Calculated properties

a mean-field microkinetic model on RPBE//rev-vdW-DF2 (worse than guessing on published processes) run on ABC-type thermal ALD of Rh on Rh(111) (A = Rh(EtCp)(CO)2, B = CH₃CH₂I, C = H₂), doses: 10 Pa for 2 s then 100 Pa for 10 s then 100 Pa for 10 s, with 5 s purges (remark: this model missed its lab check; the model has no sink for the precursor's carbon, so any that stays limits growth; unlimited, CVD-like growth from an endless supply of gas, with solid C favoured) finished: net Rh GPC at 200 °C = 2.7 atoms/nm²